Computed values

Hf₃TiO₈ (space group P4̄m2) by SCAN → calculated smallest direct gap 2.691 eV